Calculated properties

## a 2-atom Ru cluster on hydroxylated monoclinic HfO2(-111), with 2.3 terminal OH and 2.3 bridging OH per nm², lowest form found, unreacted with the surface
HSE06+D3(BJ)//r²SCAN+rVV10 results
remark: the same calculation in r2SCAN+rVV10 missed its lab check; rests on an intact structure that is metastable against reacting with the surface
binding energy per atom against free atoms (positive if bound): 2.62 eV

## near-surface diffusion of atomic H into the Ru(10-10) slab, 14.4 H/nm² (10/cell), weakest-bound adatom, surface → subsurface (≤ 2.15 Å deep), most stable site of each, rest on the surface
r²SCAN+rVV10 on rescaled rev-vdW-DF2 geometries results
remark: not checked against measurements; the saddle leads to a state with another adatom moved
overall barrier (without zero-point energy): 1.20 eV

## clean (100) surface of silicon with buckled dimers in a p(2×2) arrangement, one impact of a neutral 75 eV Ar atom, normal incidence, impact parameters 1.79 Å to top-layer Si and 0.84 Å to Si at depth 1.4 Å, slab at 0 K, depth measured from the topmost host atom, positive inward
r²SCAN molecular dynamics results
remark: one trajectory, not a mean
gain in potential energy (at 0.7 fs): 0.01 eV
gain in potential energy (at 4.1 fs): 0.12 eV
gain in potential energy (at 7.5 fs): 0.60 eV
gain in potential energy (at 11 fs): 2.03 eV
gain in potential energy (at 14.4 fs): 5.19 eV
gain in potential energy (at 18 fs): 10.43 eV

## Ge [Fd-3m, no. 227], Ni dopant at an Ge lattice site, 1/2⟨110⟩{001} Lomer edge dislocation,, Burgers vector 1/2⟨110⟩, line along ⟨110⟩, glide plane (001), core structure: 5/7 ring, one defect per 16.1 Å of line
HSE06 on r²SCAN geometries results
remark: not checked against measurements; an electronic state is unsure; the crystal between the cell's cores is strongly sheared
most stable charge state (at the core, Fermi level 12% of the way up the gap): -1 e
most stable charge state (in the bulk, Fermi level 12% of the way up the gap): 0.00 e
transition level above the bulk valence band (0/-1, in the bulk): 0.10 eV
transition level above the bulk valence band (-1/-2, in the bulk): 0.40 eV

## thermal ALD of Pt on Pt(111) from Pt(CH3)3Cp, then O2, then NH3, doses: 10 Pa for 2 s then 100 Pa for 10 s then 100 Pa for 10 s, with 5 s purges
a mean-field microkinetic model on r²SCAN+rVV10//rev-vdW-DF2 (worse than guessing on published processes) results
remark: this model missed its lab check; the precursor already loosens a ligand as it lands; the model has no sink for the precursor's carbon, so any that stays limits growth; no growth of Pt, with solid C favoured; that may be false, as this functional puts deposition too far uphill
net Pt growth per cycle (100 °C): 0.00 atoms/nm²
net Pt growth per cycle (200 °C): 0.031 atoms/nm²

## CH3OH on Al/Cu-terminated η2-CuAl(001) (axis setting b < c < a)
RPBE//rev-vdW-DF2 results
remark: the same calculation in rev-vdW-DF2 missed its lab check on binding energies
harmonic free energy of adsorption at 10 Pa (200 °C): 0.73 eV
harmonic free energy of adsorption at 10 Pa (300 °C): 0.97 eV
harmonic free energy of adsorption at 10 Pa (400 °C): 1.20 eV

## bare wurtzite ZnO(10-10), ordered monolayer of the phosphonic acid C6H7O3P (R-PO(OH)2 → RPO3H* + H*, R = phenyl, H* on a surface anion), 2.98 molecules per nm², 1 per cell
rev-vdW-DF2 results
mean number of bonds to the surface: 2 per molecule
mean bond length from the molecule's O to the surface's Zn: 1.96 Å

## fluorinated α-Al2O3(1-102) (8.2 terminal + 8.2 bridging F nm⁻²), recoil ejection of AlF3 from the surface, AlF3 (bridging ligands included) given a 9.952 eV kick normal to and out of the surface, 3 Al-O and 4 F-Al bonds to the surface, Al lying 1.57 Å below the top atom, 1.22 nm² lateral cell, 0 K, one MD run
r²SCAN molecular dynamics results
remark: may be off, as the trajectory didn't conserve energy well
rise of the AlF3 (at 12.6 fs): 0.57 Å
rise of the AlF3 (at 24.73 fs): 1.03 Å
rise of the AlF3 (at 42.53 fs): 1.55 Å
rise of the AlF3 (at 62.77 fs): 2.02 Å
rise of the AlF3 (at 89.35 fs): 2.52 Å
rise of the AlF3 (at 121.43 fs): 3.01 Å

## ligand redistribution MoO2Cl2(g) + Ga(CH3)3(g) → MoO2(CH3)Cl(g) + Ga(CH3)2Cl(g)
ωB97X-D3(BJ) results
Mo-C distance (new bond in the first product): 2.09 Å
Mo-C Mayer bond order (new bond in the first product): 1.06
Hirshfeld charge on the Mo in the first product: 0.89 e
Ga-Cl distance (new bond in the second product): 2.17 Å
Ga-Cl Mayer bond order (new bond in the second product): 1.04
Hirshfeld charge on the Ga in the second product: 0.53 e

## near-interface oxygen vacancy in a-Al2O3/a-SiO2, 6.1 Å into the amorphous SiO2 from interface 1, total charge 0, reaction: among the atoms of Si-Si + HF, a step that breaks F-H and forms Si-H and Si-F
RPBE results
remark: one path at one site in one model; a more direct path may be much lower; may include a change elsewhere in the stack; not checked against measurements
energy of the transition state relative to the neutral site alone and HF in the gas: 0.41 eV

## amorphous multicomponent oxide with In, Ga and Zn cations in a mole ratio of 2:1:3, O atom (neighbours Zn at 1.98 Å (which has 4 O), In at 2.05 Å (4 O), In at 2.22 Å (6 O); 2.28 Å from the defect) at an O vacancy (charge +2; the missing O was bonded to 3 In and 1 Zn; nearest metals Zn at 2.1 Å, In at 2.2 Å, In at 2.4 Å, In at 2.6 Å and In at 3.5 Å)
LAK on r²SCAN geometries results
remark: such values missed their lab check; a learned potential made the glass; includes a lasting rearrangement of the glass
quadrupole coupling C_Q of ¹⁷O: 2.96 MHz
field-gradient asymmetry η: 0.42

## clean Si(001)-2×1, strained by +3.0% in its plane, reaction Te (adatom) + Si (top layer) → Te (top layer) + Si (adatom) (an adatom's exchange into the top layer), 2.51 nm² cell
HSE06-D3(BJ)//r²SCAN+rVV10 results
remark: not checked against measurements; a bare dimer is flat rather than buckled in some state; its electronic state is in doubt; on this stretched face a flat dimer may be lower
activation barrier (largest rise from a minimum to a saddle): 1.88 eV